Simulation summary

| crystal | system | theory | remark | result |
|---|---|---|---|---|
| the reaction Ru(acac)2(CO)2* → Ru(acac)2(CO)* + CO* on Ru(0001) precovered with 1.3 acac per nm² | 1.59 nm² cell, acac: acetylacetonate | rev-vdW-DF2 | - | Ru-C distance in the transition state (breaking bond) 2.83 Å; magnitude of the transition state's imaginary frequency (rigid slab) 79 cm-1; net Bader charge on the adsorbate in the transition state -1.23 e; zero-point correction to the forward barrier 0.01 eV |
| coherently strained Pd film on bare cubic TaN(100) | - | DFT (PBEsol) | the same calculation in r2SCAN+rVV10 missed its lab check on wetting; a layer relaxed to another structure in this method; includes a change of the substrate itself; a form with a torn or sheared substrate is lower; a soft, vacancy-free slab, unlike the real crystal; the slab's layers can slide, which moves energies by 0.2 eV | energy per atom to add monolayer 3 from the unstrained bulk metal 0.14 eV |
| TS1 structure for attack of HCl on AlF2(H2O)-OAl(OH)2(H2O) (a molecular model of Al2O3) leading to Al–O cleavage in water | 3 further explicit waters, etchant at 1 mol/L, its parts already together, a path on which the metal first binds the new group; at this point: Al-Cl forms | B3LYP-D4/C-PCM | - | Al-O distance (bond to the leaving group) 1.855 Å; magnitude of the imaginary frequency 60 cm-1; Al-Cl distance (forming bond) 3.087 Å; angle between the forming bond and the bond to the leaving group 67 degrees |
| OH-terminated amorphous SiO2 (4.1 OH nm⁻²) | reaction Si(nBu)(OH)3 → C4H11O3Si* + H* (by O-H scission, opening one of the surface's Si-O bonds; Si(nBu)(OH)3 = butyltrihydroxysilane), 1.45 nm² supercell | r²SCAN+rVV10 | one patch of a glass that a learned potential made; the slab has a lower form | Bader charge of the reacting Si atom at the transition state 3.36 e; Bader charge of the reacting H atom at the transition state 0.64 e |
| the gas-phase dissociative ionization e⁻ + SF → S⁺ + F + 2 e⁻ | - | PBE0-D3(BJ)//ωB97X-D3(BJ) | not checked against measurements | thermochemical threshold energy at 0 K 14.03 eV |
| gaseous CrO | name: chromium monoxide | ωB97M-V without VV10//ωB97X-D3(BJ) | not checked against measurements | mean static electronic polarizability 9.57 Å³ |
| Lu-doped wurtzite GaN with Lu on 8.33% of cation sites | (0001) growth plane, +1% biaxial strain, disorder represented by a single quasi-random Ga44Lu4N48 supercell | r²SCAN+rVV10 | not checked against measurements | static permittivity perpendicular to c (at fixed strain) 10.11; static permittivity along c (at fixed strain) 11.37 |
| bare Cu(111) | (cyclopentadienyl)tris(dimethylamido)hafnium adsorbed on a full inhibitor layer of ethanol (bound by EtOH → C2H5O* + ½ H2; 4.7 per nm²), 1.48 nm² cell, gas at 10 Pa | transition-state theory on rev-vdW-DF2//r²SCAN+rVV10 | not checked against measurements; with estimated vibrations | log10 of the equilibrium fractional coverage by the intact molecule, ignoring reactions (250 °C) -12.0 |
| the aqueous cleavage of the Si-N bond of Si(CH3)3-NHSiH3 (a cluster model of SiCN) by HF2⁻ | 3 further explicit waters, etchant at 1 mol/L, associative path | r²SCAN-D4/SMD//B3LYP-D4 | this method missed its lab check; the change with temperature is unreliable; ωB97M-V's Si-N barriers are far below those from measured etch rates | log10 of the Eyring rate per bond in s⁻¹ (80 °C, 1 mol/L of etchant) 0.1 |
| amorphous Si3N4 with surface densities of 4.3 NH2 and 4.3 NH per nm² | reaction [C2H4S2]H* + MoO2Cl2 → [C2H4S2]MoO2Cl* + HCl at a full inhibitor layer of 1,2-ethanedithiol (bound by ethanedithiol + NH2* → C2H5S2* + NH3; 3.4 per nm²), 1.16 nm² supercell | r²SCAN+rVV10 | one patch of a glass that a learned potential made; the reference layer relaxed to a lower form; the slab has a lower form | reacting H-Cl distance at the transition state 1.42 Å; reacting Mo-S distance at the transition state 2.53 Å; reacting S-H distance at the transition state 1.81 Å; reacting Mo-Cl distance at the transition state 2.90 Å |
| silicon vacancy on the Rh/Si-terminated (101) face of RhSi in the MnP structure | surface reconstructed within the as-cleaved cell, lowest-energy structure found | r²SCAN + transition-state theory with r²SCAN vibrations | this method missed its lab check on pure metals' adatoms; a lower path may exist; uses lower magnetic states in which it wasn't relaxed | log10 of the defect's own diffusion coefficient in cm²/s at 300 °C (across [010]) -23.7; log10 of the surface mass-transport diffusivity δD in cm³/s at 100 °C (across [010], stoichiometric crystal) -56.7; log10 of the surface mass-transport diffusivity δD in cm³/s at 300 °C (across [010], stoichiometric crystal) -39.6; log10 of the surface mass-transport diffusivity δD in cm³/s at 400 °C (across [010], stoichiometric crystal) -34.9 |
| Cl on S's site with added H near the interface of amorphous HfO2 on monolayer MoS2 | 1.3 Å from interface 1 in monolayer MoS2 | r²SCAN+rVV10 | one site in one model; this method missed its lab check | O-H bond length (charge state +2) 0.973 Å; harmonic O-H stretch wavenumber (charge state +2) 3510 cm-1; anharmonic O-H stretch wavenumber (charge state +2) 3247 cm-1; harmonic O-D stretch wavenumber (charge state +2) 2555 cm-1; anharmonic O-D stretch wavenumber (charge state +2) 2416 cm-1 |